Computed values

Formula & Method & Remark & Binding energy to the surface (negative if bound) [eV] & ΔE$_{f}$ (vs. Rh(s), HI(g), H$_{2}$(g)) [eV] \\
\hline
RhI$_{3}$ on Rh(111) & RPBE//rev-vdW-DF2 & the same calculation in rev-vdW-DF2 missed its lab check & -4.36 & -3.63 \\